DFT-HSE06 predicts that O-vacancy defect near the interface of an amorphous La2O3 film on amorphous HfO2 (5.2 Å into the amorphous HfO2 from interface 2, at a site bonded to 3 Hf) (remark: one site in one model; a metastable level; includes a wider rearrangement of the stack; not converged with the cell's size; this method missed its lab check; includes rebonding) has a vertical transition level relative to the a-La2O3 valence band maximum, q = +1 → 0 of 4.75 eV, a reorganization energy in the final charge state, q = +1 → 0 of 1.31 eV, a vertical transition level relative to the a-La2O3 valence band maximum, q = 0 → +1 of 1.99 eV, a reorganization energy in the final charge state, q = 0 → +1 of 1.45 eV and a mass-weighted displacement ΔQ between charge states +1 and 0 of 32.2 amu^½ Å.